When monoclinic magnesium zinc oxide (Mg3ZnO4) (Cm, #8) is calculated with GGA-PBE, the formation energy is -2.33 eV/atom.